According to GFN1-xTB (tight binding), lead cadmium telluride (Pb4CdTe5) (space group I4/m, #87) has a compression modulus of 75 GPa. According to HSE12, the Mg-Hf-Zn compound MgHfZn2 (space group Fm-3m, #225) has a compression modulus of 87 GPa. According to MACE-MPA-0 (machine-learned potential), BeAg2SiO4 (space group I-4, #82) has a compression modulus of 117 GPa. At the PET-OMAD-S (machine-learned potential) level, lithium cadmium nitride (Li4CdN2) (space group R-3m, #166) shows a compression modulus of 67 GPa. At the MACE-MPA-0 (machine-learned potential) level, zirconium niobium carbide (ZrNb2C2) (space group Immm, #71) shows a compression modulus of 207 GPa. According to DFT-HSE06, the Au-Zn-Ga compound AuZn2Ga (space group P4/mmm, #123) has a compression modulus of 88 GPa. According to DFT-PBEsol, lanthanum copper indium oxide (LaCu2InO4) (space group P-3m1, #164) has a compression modulus of 113 GPa. According to DFT-r2SCAN, yttrium nickel carbide (YNiC2) (space group Amm2, #38) has a compression modulus of 166 GPa. At the DFT-HSE06 level, francium copper bromide (Fr2CuBr5) (space group P4/mmm, #123) (remark: doubtful: it relaxed to a cell whose proportions differ from the given one's by over 8%) shows a compression modulus of 9 GPa. At the DFT-PBEsol level, VTaCN (space group P31m, #157) shows a compression modulus of 287 GPa. According to DFT-PBEsol, Sr4GeTe5 (space group I4/mmm, #139) has a compression modulus of 38 GPa. At the DFT-PBEsol level, K2MgZnAu2Se4 (space group C222, #21) shows a compression modulus of 23 GPa. At the DFT-HSE06 level, BaScSiF (space group P4/nmm, #129) shows a compression modulus of 43 GPa. At the DFT-PBEsol level, the W-Ta-Pt compound WTa2Pt (space group P4/mmm, #123) shows a compression modulus of 266 GPa. At the PET-MAD-S 1.6 (machine-learned potential) level, In4Al3P4Bi3 (space group R3m) shows a compression modulus of 54 GPa. According to DFT-PBEsol, hafnium tantalum boride (HfTaB4) (space group Pmmm, #47) has a compression modulus of 289 GPa. According to MACE-MPA-0 (machine-learned potential), the Hf-Ti-Mn-Ni compound HfTiMnNi (space group P4mm, #99) has a compression modulus of 147 GPa. At the DFT-PBEsol level, Li3ClIBr (space group Cc, #9) shows a compression modulus of 20 GPa. At the DFT-PBEsol level, Sr3W2O9 (space group R-3m) shows a compression modulus of 122 GPa. At the DFT-PBEsol level, titanium tantalum copper carbide (TiTaCuC) (space group R3m, #160) shows a compression modulus of 174 GPa. According to PET-OMat-S (machine-learned potential), manganese aluminum silicide (MnAlSi) (space group I4mm, #107) has a compression modulus of 179 GPa. According to DFT-PBEsol, ordered Ba0.8Ca0.2O (space group I4/m, #87) has a compression modulus of 78 GPa. According to PET-OMAD-S (machine-learned potential), strontium scandium ruthenium germanide (SrScRu2Ge2) (space group P4mm, #99) has a compression modulus of 60 GPa. According to DFT-PBEsol, silver lithium strontium phosphide (Ag2Li2SrP2) (space group R-3m, #166) has a compression modulus of 62 GPa.